DFT results

When Bi1 O6 Pb2 Ta1 (No. 38) ((100)-plane biaxial strain: -3%) is calculated with PBEsol, the mean atomic volume is 16.0 Å3/atom.

We ran PET-MAD-S 1.6 (machine-learned potential) on N7 Nb6 Ta1 (No. 166) (remark: without LO-TO splitting) and found that its ω_max(Γ) is 535 1/cm.

When cubic Rb2SiF6 (Fm-3m) is calculated with PET-OMAD-S (machine-learned potential), the mean atomic volume is 16.6 Å3/atom.

When Ga4 S1 Se3 (No. 156) is calculated with PBEsol+D3, the heat of formation is -0.60 eV per atom.